DFT results

Within DFT (r2SCAN), Ta4NbMo5 (110) (P4/mmm) (t_film = 4.5 Å) is found to have a work function of 4.56 eV.
The (110) surface of Ti4Pt5Zn (P4/mmm) (7.9 Å film) was studied in DFT (r2SCAN), where its work function equals 4.31 eV.
Co3Ga2Al2 (0001) (R-3m) (t_film = 6.4 Å) was studied in hybrid DFT (HSE06) (remark: doubtful), where its work function equals 4.57 eV.
Within DFT (r2SCAN), SrMgAgZn (11-20) (R3m) (t_film = 7.0 Å) is found to have a work function of 3.28 eV.
HfTiCu (001) (P4/nmm) (t_film = 10.6 Å) was studied in HSEsol, where its work function equals 4.01 eV.
Within hybrid DFT (HSE06), the (110) surface of Mg2Sc3Ni2 (Cmmm) (3.6 Å film) (remark: doubtful) is found to have a work function of 3.56 eV.
HfPd3 (0001) (R-3m) (t_film = 4.6 Å) was studied in hybrid DFT (HSE06), where its work function equals 4.76 eV.
A film, in (111) orientation, of La6CSb2 (thickness: approx. 12 Å, indexing: ordered cell) was studied in DFT-PBEsol, where its work function equals 2.90 eV.